Simulation summary

Compound  Space group  Method  Remark  Density of states within about 0.4 eV of the Fermi level [states/eV per atom]
Mg3Zn2Sn  P4/mmm  r2SCAN meta-GGA  doubtful  0.292